Simulation summary

## B1 CaS
the study of doping limits (r2SCAN+rVV10, against HSE06's band edges) results
n-type doping limit below the conduction band minimum: -1.44 eV
p-type dopability limit above the valence band edge: -0.57 eV
minimum of the electron and hole doping limits: -1.44 eV

## ScSbS3 (Pnma)
the study of doping limits (r2SCAN+rVV10, against HSE06's band edges) results
n-type doping limit below the conduction band minimum: 0.37 eV
p-type dopability limit above the valence band edge: 0.55 eV
minimum of the electron and hole doping limits: 0.37 eV

## CuGeSiP3 (Cm)
the study of doping limits (r2SCAN, against HSE06's band edges) results
n-type doping limit below the conduction band minimum: -0.26 eV
p-type dopability limit above the valence band edge: -1.05 eV
minimum of the electron and hole doping limits: -1.05 eV

## Ag2GeO3 (P2_12_12_1)
the study of doping limits (r2SCAN, against HSE06's band edges) results
n-type doping limit below the conduction band minimum: -0.41 eV
p-type dopability limit above the valence band edge: -0.36 eV

## SnGa4Sb2Se (I-42m)
the study of doping limits (r2SCAN+rVV10, against HSE06's band edges) results
n-type doping limit below the conduction band minimum: 0.45 eV
p-type dopability limit above the valence band edge: 0.16 eV
minimum of the electron and hole doping limits: 0.16 eV

## Al2SbP (P-4m2)
the study of doping limits (r2SCAN, against HSE06's band edges) results
n-type doping limit below the conduction band minimum: -0.83 eV
p-type dopability limit above the valence band edge: -0.61 eV

## TiS3 (P2_1/m)
the study of doping limits (r2SCAN+rVV10, against HSE06's band edges) results
n-type doping limit below the conduction band minimum: -0.94 eV
p-type dopability limit above the valence band edge: -0.74 eV
max(n-type doping limit below CBM, p-type doping limit above VBM): -0.74 eV

## Ca2NF (R-3m)
the study of doping limits (r2SCAN, against HSE06's band edges) results
n-type doping limit below the conduction band minimum: 0.55 eV
p-type dopability limit above the valence band edge: 0.84 eV

## RbGe3As3 (Pnma)
the study of doping limits (r2SCAN, against HSE06's band edges) results
n-type doping limit below the conduction band minimum: 0.55 eV
p-type dopability limit above the valence band edge: 0.46 eV

## GaZn2AgSe4 (I-42m)
the study of doping limits (r2SCAN+rVV10, against HSE06's band edges) results
n-type doping limit below the conduction band minimum: 0.58 eV
p-type dopability limit above the valence band edge: 0.42 eV

## AlSe (P63/mmc)
the study of doping limits (r2SCAN+rVV10, against HSE06's band edges) results
n-type doping limit below the conduction band minimum: -0.91 eV
p-type dopability limit above the valence band edge: -0.27 eV

## Cu2HgSiTe2Se2 (C2)
the study of doping limits (r2SCAN, against HSE06's band edges) results
n-type doping limit below the conduction band minimum: 0.365 eV
p-type dopability limit above the valence band edge: -0.18 eV

## CaCsP (P4/nmm)
the study of doping limits (r2SCAN, against HSE06's band edges) results
n-type doping limit below the conduction band minimum: -0.02 eV
p-type dopability limit above the valence band edge: -0.05 eV

## Cs2HfI6 (Fm-3m)
the study of doping limits (r2SCAN, against HSE06's band edges) results
n-type doping limit below the conduction band minimum: -0.02 eV

## Ag3Dy3Sb4 (I-43d)
the study of doping limits (r2SCAN, against HSE06's band edges) results
n-type doping limit below the conduction band minimum: 0.34 eV
p-type dopability limit above the valence band edge: -0.30 eV

## Mg3SeS2 (Cc)
the study of doping limits (r2SCAN+rVV10, against HSE06's band edges) results
n-type doping limit below the conduction band minimum: -0.60 eV
p-type dopability limit above the valence band edge: 0.51 eV

## Si
the study of doping limits (r2SCAN, against HSE06's band edges) results
n-type doping limit below the conduction band minimum: -1.27 eV
p-type dopability limit above the valence band edge: -1.36 eV
minimum of the electron and hole doping limits: -1.36 eV

## In2Ga3As3S3 (Pmm2)
the study of doping limits (r2SCAN, against HSE06's band edges) results
n-type doping limit below the conduction band minimum: 0.01 eV
p-type dopability limit above the valence band edge: 0.55 eV
minimum of the electron and hole doping limits: 0.01 eV

## Zn3HgO4 (Pmn2_1)
the study of doping limits (r2SCAN, against HSE06's band edges) results
n-type doping limit below the conduction band minimum: -1.29 eV
p-type dopability limit above the valence band edge: 0.23 eV

## BaGa2As2 (P21/c)
the study of doping limits (r2SCAN+rVV10, against HSE06's band edges) results
n-type doping limit below the conduction band minimum: 0.26 eV
p-type dopability limit above the valence band edge: -0.47 eV
minimum of the electron and hole doping limits: -0.47 eV

## Zn2Ge2AsP3 (C2)
the study of doping limits (r2SCAN, against HSE06's band edges) results
n-type doping limit below the conduction band minimum: 0.48 eV
p-type dopability limit above the valence band edge: -0.20 eV

## zinc-blende CdS (F-43m)
the study of doping limits (r2SCAN+rVV10, against HSE06's band edges) results
n-type doping limit below the conduction band minimum: -0.87 eV
p-type dopability limit above the valence band edge: -0.08 eV
minimum of the electron and hole doping limits: -0.87 eV

## In2AlN3 (Cmc21)
the study of doping limits (r2SCAN+rVV10, against HSE06's band edges) results
n-type doping limit below the conduction band minimum: -1.80 eV
p-type dopability limit above the valence band edge: 0.24 eV

## TbCsSe4 (P4/nbm)
the study of doping limits (r2SCAN, against HSE06's band edges) results
n-type doping limit below the conduction band minimum: 0.97 eV
p-type dopability limit above the valence band edge: -1.21 eV

## Be2GeSiP4 (I-4)
the study of doping limits (r2SCAN, against HSE06's band edges) results
n-type doping limit below the conduction band minimum: -0.36 eV
p-type dopability limit above the valence band edge: -0.08 eV
max(n-type doping limit below CBM, p-type doping limit above VBM): -0.08 eV

## AlInZn3O6 (R3m)
the study of doping limits (r2SCAN, against HSE06's band edges) results
n-type doping limit below the conduction band minimum: 0.29 eV
p-type dopability limit above the valence band edge: 1.58 eV

## Zn2HgTe2S (Cmc2_1)
the study of doping limits (r2SCAN+rVV10, against HSE06's band edges) results
n-type doping limit below the conduction band minimum: 0.19 eV
p-type dopability limit above the valence band edge: -0.24 eV
max(n-type doping limit below CBM, p-type doping limit above VBM): 0.19 eV

## ZnCd4Se5 (R3m)
the study of doping limits (r2SCAN+rVV10, against HSE06's band edges) results
n-type doping limit below the conduction band minimum: -0.62 eV
p-type dopability limit above the valence band edge: -0.25 eV

## 3R-GaSe
the study of doping limits (r2SCAN+rVV10, against HSE06's band edges) results
n-type doping limit below the conduction band minimum: -0.07 eV
p-type dopability limit above the valence band edge: -0.84 eV

## WBi6O12 (R-3)
the study of doping limits (r2SCAN+rVV10, against HSE06's band edges) results
n-type doping limit below the conduction band minimum: 1.10 eV
p-type dopability limit above the valence band edge: 0.90 eV

## Bi4Au3Dy3 (I-43d)
the study of doping limits (r2SCAN, against HSE06's band edges) results
n-type doping limit below the conduction band minimum: -0.15 eV
p-type dopability limit above the valence band edge: -0.18 eV

## Lu2Ba2O5 (Ima2)
the study of doping limits (r2SCAN, against HSE06's band edges) results
n-type doping limit below the conduction band minimum: 0.32 eV
p-type dopability limit above the valence band edge: 0.32 eV